HSE06 hybrid DFT predicts that a (010) slab of VCuRb2S4 in Fddd (film 6.6 angstroms in thickness) has a calculated direct band gap of 2.547 eV.
HISS predicts that the (010) surface of AuGaTe3 in P-1 (6.4 Å film) has a calculated direct band gap of 1.039 eV.
DFT-LDA gives a (11-20) slab of AuSrP in P-6m2 (film 8.6 angstroms in thickness) a calculated direct band gap of 0.521 eV.
HSE06 hybrid DFT gives a (110) slab of AlNaFr2Cl6 in Fm-3m (film 14.6 angstroms in thickness) a calculated direct band gap of 4.998 eV.
HISS predicts that a (100) slab of Cu2LiKCl4 in I222 (film 12.7 angstroms in thickness) has a calculated direct band gap of 4.745 eV.
HSE06 hybrid DFT predicts that a (001) surface slab of AgCl (around 8 angstroms thick, outermost silver swapped out for sodium) has a calculated direct band gap of 5.166 eV.
HSE06 hybrid DFT predicts that Zn3HgCdTe5 in R3m has a calculated direct band gap of 1.158 eV.
HSEsol predicts that a (001) slab of ScSeS in C2/m (film 15.1 angstroms in thickness) has a calculated direct band gap of 1.989 eV.
DFT (PBEsol) predicts that a (001) slab of IrAsTe in P213 (film 12.3 angstroms in thickness) has a calculated direct band gap of 0.405 eV.
HSE06+D3 gives HfSHBr in R3m a calculated direct band gap of 3.364 eV and a reciprocal of the direction-averaged inverse hole effective mass of 0.835 m_0.
HSE06 hybrid DFT predicts that a (110) slab of FeAs4 in C2/m (film 10.5 angstroms in thickness) has a calculated direct band gap of 0.820 eV.
HSE06 hybrid DFT gives a (100) surface slab of AlBiO3 (thickness t ≈ 8 Å (ordered-cell indices)) a calculated direct band gap of 3.628 eV.
HSE06+D3 predicts that an atomically thin sheet of GeAsSe in C2/m (5L) has a calculated direct band gap of 1.368 eV.
HISS gives a (010) slab of Ga2Ca3Ge4 in C2/m (film 4.1 angstroms in thickness) a calculated direct band gap of 0.360 eV.
HSEsol gives a (100) slab of Ga3In2PAs4 in Imm2 (film 8.2 angstroms in thickness) a calculated direct band gap of 1.608 eV.
r2SCAN meta-GGA gives a (110) slab of Ti2In2O7 in C2/m (film 5.2 angstroms in thickness) a calculated direct band gap of 3.381 eV.
r2SCAN meta-GGA predicts that a (010) slab of ordered Cs0.5K0.5C in Pnma (film 5.9 angstroms in thickness) has a calculated direct band gap of 2.815 eV.
r2SCAN+rVV10 gives an atomically thin sheet of Cu2TeBr6 in R-3 (2L) a calculated direct band gap of 1.611 eV.
HSE06 hybrid DFT gives a (010) slab of Al2InAs3 in Cc (film 18.5 angstroms in thickness) a calculated direct band gap of 2.095 eV.
v2-sregTM predicts that a (100) slab of TlAg2AsS4 in I222 (film 10.0 angstroms in thickness) (remark: doubtful: the cells may differ in a second way, such as a distortion that only some of them made, so their differences needn't come from the stated change) has a calculated direct band gap of 1.344 eV.
HSE06 hybrid DFT predicts that a (11-20) film of LiBr (about 8 Å thick, with F for the outermost Br) has a calculated direct band gap of 5.929 eV.
HSE06+D3 gives an atomically thin sheet of Sn3TiS2Se6 in Cm (2L) a calculated direct band gap of 1.391 eV.
HSE06 hybrid DFT predicts that the (100) surface of Pb3SeTe2 in P4/nmm (11.3 Å film) has a calculated direct band gap of 1.173 eV.
WC predicts that HgBa2O2Br2 in C2/m has a calculated direct band gap of 3.634 eV.
DFT (PBEsol) predicts that CsO4Br in I41/amd has a calculated direct band gap of 3.320 eV.
HSE06 hybrid DFT predicts that a (11-20) slab of In4HgAs4Se in R3m (film 4.3 angstroms in thickness) has a calculated direct band gap of 2.345 eV.
HISS gives a (001) slab of CsBF4 in Pnma (film 11.5 angstroms in thickness) a calculated direct band gap of 10.36 eV.
HSE06+D3 predicts that an atomically thin sheet of ordered Zr0.75Ti0.25S2 in R-3m (2L) has a calculated direct band gap of 1.435 eV.
HISS+SOC gives a (110) slab of PbSrSe2 in P4/mmm (film 9.2 angstroms in thickness) a calculated direct band gap of 0.667 eV.
HISS+SOC predicts that a (010) film of TlCdSb (about 10 Å thick, with In for the outermost Tl) has a calculated direct band gap of 0.615 eV.
HISS predicts that a (001) slab of CdAs2 in P41212 (film 5.1 angstroms in thickness) has a calculated direct band gap of 2.313 eV.
HSE06 hybrid DFT predicts that a (100) slab of ordered Mg0.5Cd0.5S in P-4m2 (film 14.2 angstroms in thickness) has a calculated direct band gap of 3.104 eV.